DFT results

Hf monomer on Au(111) by RPBE (remark: the same calculation in r2SCAN+rVV10 missed its lab check on barriers; the adatom is metastable, as it's lower once it enters or rearranges the surface) → hopping barrier along the easiest diffusion direction 0.052 eV, Ea for exchange with a surface atom 0.056 eV
a single Ru adatom on Cu(111) with Ru in a quarter of its top layer by r²SCAN+rVV10 (remark: not checked against measurements; a lower site may have been missed; the adatom is metastable, as it's lower once it enters or rearranges the surface; it may sink or react before it hops; functionals disagree on its spin; the slab's magnetism may be an artefact; the added element's arrangement is assumed) → hopping barrier along the easiest diffusion direction 0.547 eV, Ea for exchange with a surface atom 1.168 eV
a single Ti adatom on Ti(0001) under 3% of biaxial compression by RPBE (remark: not checked against measurements; the clean slab's structure differs between functionals) → hopping barrier along the easiest diffusion direction 0.127 eV
single Cu adatom on monolayer h-BN under 1.5% of biaxial tension by GGA-PBEsol (remark: the same calculation in r2SCAN+rVV10 missed its lab check on barriers) → hopping barrier along the easiest diffusion direction 0.128 eV